Computed values

- fluorinated (-111) face of monoclinic-phase HfO2 carrying 18.3 fluorine atoms per square nanometer, surface Hf atom (bonded to 3 O and 4 F, and to F of the adsorbate; 2.1 Å below the adsorbate-free surface's top heavy atom) beside intact adsorbed XeF2, coverage = 0.76/nm2: HSE06 ΔSCF on r2SCAN+rVV10 geometries (remark: its lab check passed, but had no case like this; the surface is metastable, as it has a lower form; its calibration, in a metal, may not carry over; a bond of the surface opens; less sure for a transition metal in a compound) EB(Hf 4f7/2) (adsorbate-free surface E_vac = 0, calibrated to one experimental line) 24.96 eV